Ba2SiS5 [Cm] by r2SCAN meta-GGA → orientationally averaged effective hole mass (harmonic average) 1.085 m_e
InAl2PSb2 (11-20) [P3m1], 8.5 Å slab by r²SCAN+SOC (remark: doubtful: it includes the strain energy of another functional's geometry) → surface energy σ 0.5 J m-2
TiNbCo4Al2 intermetallic [P-4m2] by OFR2 → DOS within ~0.4 eV of EF 0.826 states/eV per atom
molybdenum vanadium selenide Mo2VSe6 [Cm] by BEEF-vdW → theoretical E_gap 0.0 eV